Simulation summary

SnPt2Ca2 [Immm], (100) facet, 8.9 Å slab by PET-MAD-S 1.6 (machine-learned potential) -> E_surf 1.00 J/m^2
Hf2Si [P-62m] by rev-vdW-DF2 -> average volume per atom 18.9 Å³/atom
Nb2Cs5S4Br9 [Immm], neutral Nb self-interstitial, 40-atom supercell by DFT-r2SCAN -> M_tot per cell 1 μB, maximum site-projected spin moment 0.309 μB
PtY2 [Pnma], Pd replacing Pt, substituted fraction x = 1/8 by DFT-HSE06 -> ΔE_sub 0.96 eV